DFT results

Formula  Symmetry  Theory  Remark  ΔH$_{f}$ [eV/atom]
HfZrTiSe6  P312  HSE06+D3(BJ)  -  -1.44
NbRh$_{3}$Ge$_{2}$  P4/mmm, No. 123  DFT-r2SCAN  -  -0.39
MgYPt$_{2}$  Fm$\bar{3}$m, No. 225  DFT-r2SCAN  -  -1.07
CdZnPb$_{2}$As$_{4}$  I$\bar{4}$, No. 82  DFT-PBEsol  -  0.05
Co2Ni2GaHg3  Fmmm  DFT-r2SCAN  -  0.27
Nb$_{2}$AuC  P6$_{3}$/mmc, No. 194  DFT (LDA)  -  -0.51
CaMn$_{2}$P$_{2}$  P$\bar{3}$m1, No. 164  PET-OMat-S (machine-learned potential)  -  -0.71
CrGa2S4  P-3m1  r2SCAN+rVV10  -  -0.89
BaPtGa  P4/nmm, No. 129  DFT-r2SCAN  -  -0.76
V$_{2}$In$_{3}$  C2/m, No. 12  SevenNet-l3i5 (machine-learned potential)  doubtful: it relaxed to a cell whose proportions differ from the given one's by over 8%  0.16
Sr$_{3}$Sc$_{2}$O$_{6}$  I4/mmm, No. 139  MS-B86bl  doubtful: it includes the strain energy of another functional's geometry  -3.00
Ag2Mg2In2TeSe5  P1  DFT-r2SCAN  -  -0.77
TiV2Ir  F-43m  DFT-r2SCAN  -  -0.54
VMoSe$_{3}$Te  P3m1, No. 156  HSE06+D3(BJ)  -  -0.68
Ta$_{2}$WPtSe$_{8}$  P3m1, No. 156  r2SCAN+rVV10  -  -0.58
Pt$_{2}$Ni$_{2}$GeSi  P4mm, No. 99  WC  -  -0.51
Au$_{3}$NbSe$_{4}$  P$\bar{4}$3m, No. 215  DFT-PBEsol  -  -0.31
Ba$_{2}$Zn$_{2}$GeSn  P$\bar{6}$m2, No. 187  PBEsol+D3(BJ)  doubtful: it includes the strain energy of another functional's geometry  -0.49
CsRbLi$_{2}$HfSe$_{4}$  P2, No. 3  vdW-DF2  -  -1.45
SnAs$_{2}$S$_{2}$Te$_{2}$  R3m, No. 160  vdW-DF-cx  doubtful: it includes the strain energy of another functional's geometry  -0.16
Ba2Pb2SbSe2Br  I4/mmm  DFT-HSE06  -  -1.21
Al$_{4}$SbAs$_{3}$  P2$_{1}$, No. 4  DFT-HSE06  -  -0.37
Na$_{2}$SnAs$_{2}$  P$\bar{3}$m1, No. 164  TPSS  -  -0.18
Ru$_{2}$Si  P$\bar{6}$2m, No. 189  revTPSS  doubtful: it includes the strain energy of another functional's geometry  -0.35